Calculated properties

- an adlayer of acac on Ru/Si-terminated CsCl-type RuSi(110), 1.7 nm² cell, acac: acetylacetonate: optB88-vdW//rev-vdW-DF2 (remark: not checked against measurements) mean formation energy per adsorbate at 0.6 per nm², referenced to CH₄(g), H₂O(g) and H₂(g) 4.30 eV, mean formation energy per adsorbate at 1.2 per nm², referenced to CH₄(g), H₂O(g) and H₂(g) 4.24 eV, mean formation energy per adsorbate at 1.8 per nm², referenced to CH₄(g), H₂O(g) and H₂(g) 4.23 eV, mean formation energy per adsorbate at 2.4 per nm², referenced to CH₄(g), H₂O(g) and H₂(g) 4.32 eV, mean formation energy per adsorbate at 2.9 per nm², referenced to CH₄(g), H₂O(g) and H₂(g) 4.37 eV, mean formation energy per adsorbate at 3.5 per nm², referenced to CH₄(g), H₂O(g) and H₂(g) 4.60 eV
- an adlayer of atomic Cl on Al/Ru-terminated RuAl(110), 1.01 nm² cell: RPBE//rev-vdW-DF2 (remark: not checked against measurements) mean reaction energy per adsorbate for forming the adlayer from Cl₂(g), at 1.0 nm⁻² -1.84 eV, mean reaction energy per adsorbate for forming the adlayer from Cl₂(g), at 3.0 nm⁻² -1.82 eV, mean reaction energy per adsorbate for forming the adlayer from Cl₂(g), at 4.9 nm⁻² -1.80 eV, mean reaction energy per adsorbate for forming the adlayer from Cl₂(g), at 5.9 nm⁻² -1.79 eV, mean reaction energy per adsorbate for forming the adlayer from Cl₂(g), at 7.9 nm⁻² -1.72 eV, mean reaction energy per adsorbate for forming the adlayer from Cl₂(g), at 9.9 nm⁻² -1.42 eV